MnHgCl2 in C2/m, +1.6% biaxial strain in the (010) plane by r²SCAN -> magnetization M 0.0 μB/atom